Simulation summary

LDA run on YAgAuIn [#119] finished: density of states within about 0.4 eV of the Fermi energy = 0.385 states/eV per atom, highest Γ-point phonon frequency of the simulation cell = 192.4 cm-1
LDA run on Ta₅Mo [#65] finished: density of states within about 0.4 eV of the Fermi energy = 1.180 states/eV per atom
LDA run on PtSSe [#10] finished: density of states within about 0.4 eV of the Fermi energy = 0.161 states/eV per atom
r2SCAN run on TiV₃Ru₄ [#229] (remark: doubtful: the cells may be in different spin or electronic states, so their differences needn't come from the stated change) finished: density of states within about 0.4 eV of the Fermi energy = 0.935 states/eV per atom, ΔH_mix relative to VRu (Pm3̄m) and TiRu (Pm3̄m) = -11.53 meV per atom
PBEsol run on Ta3Mo2Rh [P4/mmm] finished: density of states within about 0.4 eV of the Fermi energy = 0.650 states/eV per atom
HSE06 run on ZrNbPd₂Ga₂ [#6] finished: density of states within about 0.4 eV of the Fermi energy = 0.394 states/eV per atom, ΔH_mix relative to NbPdGa (I4mm) and ZrPdGa (I4mm) = 7.225 meV per atom
PBEsol run on Ag₃Bi [#59] finished: density of states within about 0.4 eV of the Fermi energy = 0.323 states/eV per atom, modulus of rigidity (Hill average) = 18.09 GPa, Hill-averaged Young's modulus = 50.74 GPa, highest Γ-point phonon frequency of the simulation cell = 148.1 cm-1, VRH Poisson's ratio = 0.402, longitudinal acoustic velocity (polycrystalline average) = 3.147 km/s
HSE06 run on NiSn [#194] finished: density of states within about 0.4 eV of the Fermi energy = 0.387 states/eV per atom
HSEsol run on Mn₂Co₄In₃Ga₃ [#139] finished: density of states within about 0.4 eV of the Fermi energy = 0.362 states/eV per atom, spin polarization near EF = -46.06 %, largest atomic spin magnetic moment = 4.287 μB
rSCAN run on Ti₂RuSi₂ [#12] finished: density of states within about 0.4 eV of the Fermi energy = 0.674 states/eV per atom
PBEsol run on NbWAl [#74] finished: density of states within about 0.4 eV of the Fermi energy = 0.656 states/eV per atom, highest Γ-point phonon frequency of the simulation cell = 525.5 cm-1
HSE06 run on ZrTi₅C₆ [#123] finished: density of states within about 0.4 eV of the Fermi energy = 0.104 states/eV per atom
r²SCAN+SOC run on CdHgSe₂ [#123] finished: density of states within about 0.4 eV of the Fermi energy = 0.270 states/eV per atom
r2SCAN run on TaNb₃V₄Al₄ [#25], -0.5% isotropic strain within the (001) plane finished: density of states within about 0.4 eV of the Fermi energy = 0.798 states/eV per atom, ΔE vs. the undeformed cell = 0.767 meV per atom, half-trace of the in-plane stress tensor (compression negative) = -1.570 GPa
PBEsol run on Co₂ZrSi₂ [#69] finished: density of states within about 0.4 eV of the Fermi energy = 0.570 states/eV per atom
HISS run on Nb₃Ru [#123] finished: density of states within about 0.4 eV of the Fermi energy = 0.432 states/eV per atom
LDA run on Zr₃TiV₂C₆ [#156] finished: density of states within about 0.4 eV of the Fermi energy = 0.366 states/eV per atom
HSE06 run on Ti3NiCu8 [P-3m1] finished: density of states within about 0.4 eV of the Fermi energy = 0.541 states/eV per atom
BEEF-vdW run on Sc₂PdAuAg₂ [#38] finished: density of states within about 0.4 eV of the Fermi energy = 0.497 states/eV per atom, ΔH_mix relative to ScAuAg (I4mm) and ScPdAg (I4mm) = -2.020 meV per atom
r2SCAN run on W₄AlC [#97] finished: density of states within about 0.4 eV of the Fermi energy = 0.552 states/eV per atom, highest Γ-point phonon frequency of the simulation cell = 529.8 cm-1
vdW-DF2 run on NbTiS₄ [#2] finished: density of states within about 0.4 eV of the Fermi energy = 0.603 states/eV per atom
optB86b-vdW run on NbWMo3 [Cmcm] finished: density of states within about 0.4 eV of the Fermi energy = 0.500 states/eV per atom
PBEsol run on LaTi₂Co₂ [#69] finished: density of states within about 0.4 eV of the Fermi energy = 0.885 states/eV per atom, highest Γ-point phonon frequency of the simulation cell = 306.5 cm-1
LDA run on TaSn₃Se₈ [#10] finished: density of states within about 0.4 eV of the Fermi energy = 0.243 states/eV per atom